Compound, Symmetry, Case, Theory, Remark, Substitution energy [eV]
trigonal Se, -, "As substitutional, 1 in 27", vdW-DF-C09, doubtful: it includes the strain energy of another functional's geometry, 0.12
In2GaP3, P3m1, "Mg substituting for In (site 2 of 2), 1 in 8", BLYP+D3, doubtful: it includes the strain energy of another functional's geometry, -0.72
Mo4S5Se3, P3m1, "Bi-for-S substitution (site 5 of 5), 1 in 15", r2SCAN+rVV10, doubtful: it includes the strain energy of another functional's geometry, 2.64
PbSnSTe, R3m, "As-for-Te substitution, 1 in 7", r²SCAN, doubtful, 1.05
1T-PtSe2, P-3m1, "Sb substituting for Se, 1 in 18", SevenNet-0 (machine-learned potential), doubtful: it includes the strain energy of another functional's geometry, -0.35
In3NPAs, P3m1, "C-for-P substitution, 1 in 4", PET-MAD-S 1.6 (machine-learned potential), -, 2.64
rutile TiO2, P4_2/mnm, "Nb-for-Ti substitution, 1 in 8", GGA-PBE, -, 1.18
In2GaSe3, P1, "Sn-for-Ga substitution (site 2 of 2), 1 in 6", PBE+D3, doubtful: it includes the strain energy of another functional's geometry, 1.29
SiO2, P1, "Ge-for-Si substitution (site 2 of 4), 1 in 8", MACE-MPA-0 (machine-learned potential), -, 3.57
GeSi2, P3m1, "B-for-Si substitution (next to 4 Si), 1 in 36", r2SCAN+rVV10, doubtful, 0.75
Cd5HgS6, P3m1, "P-for-S substitution (site 1 of 6), 1 in 18", GGA-PBEsol, -, 2.37
cubic CoZrF6, -, "Sc-for-Zr substitution, 1 in 4", r2SCAN+rVV10, doubtful: it includes the strain energy of another functional's geometry, 0.18
fluorite-type PtGa2, Fm-3m, "Au substituting for Pt, 1 in 8", GGA-PBEsol, doubtful, 0.92
BaSrCa2Sn2, Pmn2_1, "Y-for-Ca substitution (site 2 of 2), 1 in 8", GGA-PBEsol, -, 0.39
Ge2Si3, C2/m, "P-for-Ge substitution (next to 3 Ge and 1 Si), 1 in 12", GGA-PBEsol, -, 0.27
GaAlN2, P3m1, "C-for-N substitution (next to 1 Al and 3 Ga), 1 in 18", GGA-PBEsol, -, 4.19
In4PAs2Sb, P3m1, "Se-for-P substitution, 1 in 4", GGA-PBE, doubtful: it includes the strain energy of another functional's geometry, -0.30
LaIrSi3, I4mm, "Pd substituting for Ir, 1 in 5", PET-OMat-S (machine-learned potential), -, 0.66
Zr2CN, R-3m, "Si-for-C substitution, 1 in 8", r²SCAN, -, 3.53
Ge5Si3, R3m, "P-for-Si substitution (site 1 of 3), 1 in 12", GGA-PBEsol, doubtful, 0.38
α-Ga4GeO8, C2/m, "Si-for-Ga substitution (6-fold site), 1 in 8", revPBE, doubtful: it includes the strain energy of another functional's geometry, -0.36
Sr2HfZrO6, I4/m, "La-for-Sr substitution, 1 in 6", PET-OMat-S+D3(BJ) (machine-learned potential), -, -0.08
Y3InN4, I4/mmm, "Sn-for-In substitution, 1 in 4", r2SCAN+SOC, doubtful: it includes the strain energy of another functional's geometry, 0.96
CuAu-I ordered InGaAs2, P-4m2, "S-for-As substitution, 1 in 16", GGA-PBE, -, 0.00